First-principles data

Within rev-vdW-DF2, CHNH2* → NH2* + CH* on Pt(111) is found to have a C-N distance in the transition state (breaking bond) of 2.20 Å, a magnitude of the transition state's imaginary frequency (rigid slab) of 448 cm-1, a net Bader charge on the adsorbate in the transition state of -0.17 e and a zero-point correction to the forward barrier of -0.12 eV.

The reaction SiH3(nBu) → SiH2(nBu)* + H* (SiH3(nBu) = butylsilane) on clean tungsten (110) surface (surface cell area 1.13 nm², p = 10 Pa) was studied in transition-state theory on rev-vdW-DF2//r2SCAN+rVV10 (remark: this method missed its lab check on sticking probabilities; an upper limit; no saddle was found), where its log10 of the net rate per site in s⁻¹, ignoring competing reactions (150 °C) equals 4.4, its log10 of the net rate per site in s⁻¹, ignoring competing reactions (250 °C) equals 4.4, its log10 of the net rate per site in s⁻¹, ignoring competing reactions (350 °C) equals 4.4 and its log10 of the net rate per site in s⁻¹, ignoring competing reactions (450 °C) equals 4.3.

The reaction O-H* + Hf(MeCp)2Me(OMe) → O-Hf(MeCp)2(OMe)* + CH4 (Hf(MeCp)2Me(OMe) = methoxo(methyl)bis(methylcyclopentadienyl)hafnium) at a full inhibitor layer of (dimethylamino)trimethylsilane (bound by SiMe3(NMe2) + H* → SiC3H9* + C2H7N; 2.5 per nm²), less one molecule per cell, on amorphous HfO2 with 6.7 OH per 100 Å² of surface (cell footprint 1.19 nm²) was studied in optB88-vdW//r2SCAN+rVV10 (remark: not checked against measurements; a spectator ligand has slipped on or left its metal; one patch of a glass that a learned potential made), where its reaction energy (from the separated reactants to the adsorbed products) equals -1.74 eV.

Within r2SCAN+rVV10, the reaction RuCp2 → C10H9Ru* + H* (by C-H scission, with the H going to the surface's N; RuCp2 = bis(cyclopentadienyl)ruthenium) at a full inhibitor layer of pyridine (bound by pyridine → C5H4N* + ½ H2; 4.5 per nm²), less one molecule per cell, on pristine (100) surface of TiN (cell footprint 1.78 nm²) (remark: not checked against measurements; a higher saddle may lie on the way; an unconfirmed saddle; other bonds change too; the inhibitors move aside, over an unknown barrier) is found to have a transition-state energy (relative to the separated reactants) of 1.48 eV, an activation barrier (from the adsorbed state) of 2.08 eV and a shift of the transition-state energy by the inhibitor (inhibited less uninhibited surface, each at its best site) of 1.25 eV.